Simulation summary

LDA gives Ca2HfZrO6 (P4/mmm) (on the lattice of Sr2HfZrO6) (remark: doubtful) a hole mass (harmonic mean over directions) of 1.263 m_e.
PBE gives NiSrSi2O6 (C2/c) (constrained to the CaNiSi2O6 lattice) (remark: doubtful) a hole mass (harmonic mean over directions) of 8.101 m_e.